MACE-MPA-0 (machine-learned potential) run on Mg2SrAs2 (P-3m1, No. 164) finished: E_form = -0.97 eV/atom